First-principles data

Ga$_{3}$SbS$_{4}$ (I4/mmm, #139), (100) facet, thickness t = 8.1 Å
functional: GGA-PBEsol
surface energy σ: 0.27 J m⁻²

C49 zirconium disilicide, (110) facet, thickness t = 3.6 Å
functional: DFT-LDA
remark: doubtful: it includes the strain energy of another functional's geometry
surface energy σ: 2.19 J m⁻²

InI (indium monoiodide) (Cmcm, #63), (001) facet, thickness t = 4.7 Å
functional: DFT-LDA
remark: doubtful: it includes the strain energy of another functional's geometry
surface energy σ: 0.20 J m⁻²

Ta$_{2}$W (Fmmm, #69), (100) facet, thickness t = 4.8 Å
functional: DFT-LDA
remark: doubtful: it includes the strain energy of another functional's geometry
surface energy σ: 3.60 J m⁻²

face-centered cubic metallic silver, (111) facet, thickness t = 21.5 Å
functional: GGA-PBEsol
remark: doubtful: it includes the strain energy of another functional's geometry
surface energy σ: 1.01 J m⁻²
observed: Ag (Fm-3m): mean surface energy 1.14 J/m² (crystal-vapor)

Ni$_{3}$Bi$_{4}$ (C2/m, #12), (001) facet, thickness t = 5.5 Å
functional: DFT-LDA
remark: doubtful: it includes the strain energy of another functional's geometry
surface energy σ: 0.52 J m⁻²

Au (Fm-3m), (111) surface, 7.0 Å film
functional: PET-OMAD-S (machine-learned potential)
surface energy σ: 0.98 J m⁻²
observed: Au (Fm-3m): mean surface energy 1.35 J/m² (solid-vapor)

Nb$_{2}$CN (R$\bar{3}$m, #166), (11$\bar{2}$0) facet, thickness t = 4.7 Å
functional: PET-OMAD-S (machine-learned potential)
surface energy σ: 2.94 J m⁻²

AlGaMgO$_{4}$ (R3m, #160), (11$\bar{2}$0) facet, thickness t = 6.3 Å
functional: SCAN
remark: doubtful: it includes the strain energy of another functional's geometry
surface energy σ: 1.03 J m⁻²

Cd$_{5}$SeTe$_{4}$ (R3m, #160), (010) facet, thickness t = 6.8 Å
functional: DFT-LDA
remark: doubtful: it includes the strain energy of another functional's geometry
surface energy σ: 0.37 J m⁻²

CuFeOSe (P3m1, #156), (11$\bar{2}$0) facet, thickness t = 7.0 Å
functional: GGA-PBE
remark: not the ground state
surface energy σ: 0.04 J m⁻²

ZrTaC2 (P4/mmm), (110) surface, 4.6 Å film
functional: GGA-PBEsol
remark: doubtful: it includes the strain energy of another functional's geometry
surface energy σ: 2.04 J m⁻²